Calculated properties

Crystal, Symmetry, Method, Shear modulus G [GPa], Elastic modulus [GPa], Lateral contraction ratio ν, Crystallographic density D_x [g cm⁻³], Incompressibility K [GPa], A^U
tetragonal ErZn12, "I4/mmm, No. 139", r²SCAN, 60.9, 151, 0.24, 8.12, 96.2, 0.18
rhombohedral Ca2RhGa, "R3m, No. 160", r2SCAN+rVV10, 10.2, 27.8, 0.36, 3.74, 27.5, 2.1